Simulation summary

adsorbed H monomer on the clean (001) surface of beta-Mo2N / transition-state theory on RPBE with rev-vdW-DF2's prefactor (remark: the same calculation in r2SCAN+rVV10 missed its lab check on barriers) / single-path hopping rate in the most favourable direction at 25 °C 1.2e+08 s⁻¹ / single-path hopping rate in the most favourable direction at 100 °C 1.3e+09 s⁻¹ / single-path hopping rate in the most favourable direction at 250 °C 2.1e+10 s⁻¹ / single-path hopping rate in the most favourable direction at 400 °C 9.5e+10 s⁻¹
cubic NiAl (space group Pm-3m, No. 221), step edge parallel to [1-10] between (110) terraces, unreconstructed, one layer high, from the vicinal (2 2 -1) surface with terraces 5.7 Å wide, lowest-energy edge termination in PBEsol at midway chemical potentials, whose least coordinated atom is Al with 7 neighbours, with 0.5 more Al atoms per period than the crystal and its terraces would have, for the Ni atom with 9 neighbours within 2.98 Å / GGA-PBEsol / displacement Δz from the ideal bulk site along the outward normal of the vicinal surface -0.16 angstrom / average bond length change relative to bulk -1.9 % / ε_d − E_F (occupied states only) -2.01 eV
a single Ru adatom on W(110) with Ga in a quarter of its top layer / r2SCAN+rVV10 (remark: this method missed its lab check on metal adatoms; the added element's arrangement is assumed) / atomic adsorption energy with respect to the isolated atom (negative means binding) -6.067 eV
bare Ru(0001), reaction HfCl4 → HfCl3* + Cl* at a full inhibitor layer of iodoethane (bound by EtI → C2H4* + I* + ½ H2; 2.5 per nm²), 1.57 nm² cell / rev-vdW-DF2//r2SCAN+rVV10 (remark: not checked against measurements; the inhibitors move aside, over an unknown barrier) / adsorbed-product state energy with respect to the isolated reactants -0.42 eV
2×1 reconstruction of the clean Si(001) surface, reaction SiH3Cl(g) → SiH2Cl* + H* (dissociative adsorption) at the two atoms of one dimer (bare Ge and bare Ge), 2.36 nm² cell / rev-vdW-DF2//r2SCAN+rVV10 (remark: not checked against measurements) / adsorption energy of the reactant before it reacts (negative values mean binding) -0.43 eV / energy of reaction, from isolated reactants to product -1.41 eV
gaseous Ba(C9H23N3)(C2H12B2N)2 (C9H23N3 has SMILES CN(C)CCN(C)CCN(C)C, C2H12B2N has SMILES [BH3-][N+]([BH3-])(C)C), from the crystal with space group P21/c, 4 formula units per primitive cell / rev-vdW-DF2 / electric dipole moment 7.24 D / average length of the Ba–N bonds 2.970 angstrom / average length of the Ba–B bonds 3.145 angstrom
formation of the neutral complex [Hg(C3H3O4)(OH)(H2O)2] from [Hg(H2O)6]²⁺ and C3H2O4²⁻ with release of 3 H2O in aqueous solution, ligand, in any protonation state: malonate / LC-ωPBE-D3(BJ)/SMD//B3LYP-D4 with no outer waters (remark: the same calculation in ωB97M-V/SMD missed its lab check; the method's mean absolute error on like measurements is 8.8 log units) / base-10 logarithm of the binding constant K at 25 °C 18.3
monoclinic Hf0.5Zr0.5O2, space group P21/c, doped with magnesium (3.12% of cation sites) and containing 1.56% compensating oxygen vacancies, clamped to the polar phase's (001) plane at -2% biaxial strain, in its own lowest orientation, one quasi-random Zr16Hf15MgO63 cell / GGA-PBEsol (remark: not checked against measurements) / minimum pseudocubic lattice parameter 4.932 angstrom / intermediate pseudocubic lattice parameter 5.129 angstrom / length of the longest pseudocubic cell edge 5.359 angstrom
(101) surface of α-cristobalite SiO2 with a single-silanol density of 4.9 nm⁻², etch step (*O)3Si(SH) + H2O(g) → (*O)2Si(OH)(SH) + *OH (H2O breaking the Si-O back bond), 1.63 nm² cell / RPBE//r2SCAN+rVV10 (remark: r2SCAN+rVV10 missed its lab check on barriers) / activation energy from the adsorbed state 1.97 eV / ΔE‡ measured from the separated reactants 1.67 eV / back-reaction barrier 0.02 eV
bimolecular gas-phase insertion step SiF2 + SiHCl3 → SiHCl2SiClF2 / transition-state theory with Eckart tunneling on ωB97M-V//ωB97X-D3(BJ) (remark: this method missed its lab check on rates; may be far slower at low pressure) / log10 of the per-collision reaction probability at 100 °C in the high-pressure limit -15.4 / log10 of the per-collision reaction probability at 200 °C in the high-pressure limit -13.3 / log10 of the per-collision reaction probability at 300 °C in the high-pressure limit -11.9 / log10 of the per-collision reaction probability at 400 °C in the high-pressure limit -10.9
ferroelectric LiNbO3 (space group R3c), Cl on O's site / r2SCAN with HSE06 band edges (remark: a further charge may be stable; this method missed its lab check) / q_max (stable charge states) 1 e / minimum stable charge state 0.00 e
a shorted capacitor of polar (Pca21) ZrO2 (001) between O-ended RuO2(100) electrodes, 8 cation planes thick, rutile RuO2 strained to fit the film, abrupt single-domain model, polarization counted from cubic fluorite, polarity named as it started, at the interface that the polarization points toward / r2SCAN+rVV10 (remark: not checked against measurements; the film's middle turned into the tetragonal phase; an electrode reconstructed; the film reconstructed here) / surface density of contacts between the film's O and the electrode's Ru 8.8 per nm² / min. contact length (film O to electrode Ru) 1.83 angstrom / avg. contact length, film O to electrode Ru 1.99 angstrom / surface density of contacts between the film's Zr and the electrode's O 11.3 per nm² / min. contact length (film Zr to electrode O) 2.05 angstrom / avg. contact length, film Zr to electrode O 2.19 angstrom
splitting of chemisorbed CH3C(CH)O into adsorbed CH2C(CH)O and a hydrogen adatom on Si-terminated NiSi2(111) / rev-vdW-DF2 (remark: this method missed its lab check) / forward barrier E_a,fwd, referenced to the adsorbed reactant 1.05 eV
clean α-Al2O3(0001) slab, Cl atom (in Cl3Hf; bonded to Hf, and to Al of the surface; Cl-Hf 2.60 Å, Cl-surface Al 2.24 Å) of the adsorbed product of the step HfCl4 → HfCl3* + Cl*, coverage 0.73 per nm² / HSE06 ΔSCF on r2SCAN+rVV10 geometries (remark: not checked against measurements; the product may have lower forms) / Cl 2p3/2 CLS vs. Hf-bonded Cl in gas-phase HfCl4 -1.39 eV
an isolated pair of neutral S and Ru atoms, lowest electronic state found, relative to the separate atoms / scalar-relativistic LDA (remark: not checked against measurements) / V(r = 0.25 Å) 7619.3 eV / V(r = 0.3 Å) 5021.9 eV / V(r = 0.35 Å) 3494.8 eV / V(r = 0.4 Å) 2456.6 eV / V(r = 0.45 Å) 1750.0 eV / V(r = 0.5 Å) 1281.5 eV
C interstitial near the SiO2/4H-SiC(11-20) interface, 4.7 Å into the amorphous SiO2 from interface 1, bonded to 2 O + 1 Si at charge +2, bonded to 1 O + 2 Si at charge -2 / TASK (remark: one site in one model; one charge is only metastable; includes a wider rearrangement of the stack; not converged with the cell's size; the same calculation in HSE06 missed its lab check) / 0/-1 CTL referenced to the 4H-SiC VBM 3.00 eV